Hf2C in R-3m was studied in r²SCAN, where its density of states within about 0.2 eV of the Fermi energy equals 0.569 states/eV per atom and its average Fermi velocity equals 3.881 10⁵ m/s.
C1 N4 Nb5 in R3̄m, no. 166 was studied in AM05, where its density of states within about 0.2 eV of the Fermi energy equals 0.419 states/eV per atom.
Co1 Cu1 in P6̄m2, no. 187 was studied in GGA-PBE, where its net magnetic moment μ equals 0.79 Bohr magnetons per atom.
Within PET-OMat-S (machine-learned potential), AlInGa2S6 in R3 is found to have an atomic volume of 19.5 Å³ per atom.
NbMoS3 in P21/m was studied in SCAN, where its atomic volume equals 17.3 Å³ per atom.
Within GGA-PBE, La1 O6 Rb1 Ru2 in P4/mmm, no. 123 (keeping the KLaRu₂O₆ lattice) is found to have a density of states within about 0.2 eV of the Fermi energy of 0.701 states/eV per atom, a degree of spin polarisation around E_F of 11.96 % and a largest local spin magnetic moment μ_spin of 0.310 μ_B.
Al2 La1 Lu1 O6 in I4̄2m, no. 121 was studied in GGA-PBE, where its reciprocal of the direction-averaged inverse hole effective mass equals 1.035 m_e.
Within GGA-PBEsol, Co1 Ru1 Si4 in R3̄m, no. 166 (pressurized to 20 GPa) is found to have an atomic volume of 12.5 Å³ per atom.